Computed values

Q: What does PBEsol give for the (010) surface of FeCo5Al6 (Cmmm) (12.0 Å thick)?
A: The computed bandgap is 0.0 eV.

Task: estimate the WC result for the (110) surface of ZnAl3 (P4/mmm) (8.0 Å thick).
Answer: computed bandgap 0.0 eV

Q: What does r2SCAN give for the (10-11) surface of Pt4Cu (R-3m) (7.1 Å thick)?
A: The computed bandgap is 0.0 eV.

Q: What does PBEsol+DMFT give for the (11-20) surface of HfNi2As2 (P-3m1) (7.9 Å thick)?
A: The computed bandgap is 0.0 eV.

Task: estimate the r2SCAN result for the (10-11) surface of Ca4Ag2Ga (R-3m) (8.8 Å thick).
Answer: computed bandgap 0.0 eV

Task: estimate the vdW-DF2 result for NiC4N2H8O4 (C2/m).
Answer: computed bandgap 1.1 eV

Task: estimate the HISS result for the (010) surface of Pb5CdS6 (C2/m) (12.3 Å thick).
Answer: computed bandgap 2.1 eV

Q: What does r2SCAN give for the (001) surface of Ba5P4 (Cmce) (8.3 Å thick)?
A: The computed bandgap is 1.1 eV.